Simulation summary

[r²SCAN+rVV10] Y6Ir2Te3Se [C2/m]: average Bader charge of Y = 1.73 e, average Bader charge of Ir = -2.38 e, average Bader charge of Te = -1.38 e, average Bader charge of Se = -1.49 e
[r²SCAN+U] Mn7SbO8(AsO4) [Imma]: effective density of states at the valence band edge at 300 K = 5.1e+20 cm^-3, energy separation to the next valence band of the same spin = 0.08 eV, E_VBM − E_VBM(opposite spin) = 0.11 eV
[r²SCAN] intermetallic MgCo₂Sn₄ [R-3m]: density of electronic states at εF = 0.49 per eV per atom
[r²SCAN] Sc2ZnSi2 [P4/mbm]: average Bader charge of Sc = 1.48 e, average Bader charge of Zn = -0.37 e, average Bader charge of Si = -1.30 e
[r²SCAN+rVV10] intermetallic Ba₂GaBi₃ [Pmm2]: mean atomic volume = 37 Å^3/atom
[r²SCAN] palladium copper telluride Pd₁₂Cu₆Te [R-3]: density of electronic states at εF = 0.68 per eV per atom
[r²SCAN+rVV10] CsAgCu2Cl4 [I222]: DOS effective mass md* of the conduction band = 0.60 m0, Nc at 300 K = 1.2e+19 cm^-3, E_CB2 − E_CB1 = 1.25 eV, hole effective mass = 2.1 m0, m*_DOS,h = 2.1 m0, effective density of states at the valence band edge at 300 K = 7.5e+19 cm^-3
[r²SCAN] intermetallic BaMgIn [C2/m]: magnitude of the Mg quadrupole coupling constant = 1.90 MHz, highest Mg NQR frequency = 0.509 MHz, electric field gradient Vzz at In = 4.13 ×10²¹ V/m², In-site field-gradient asymmetry parameter = 0.39, magnitude of the In quadrupole coupling constant = 77.1 MHz, highest In NQR frequency = 12.7 MHz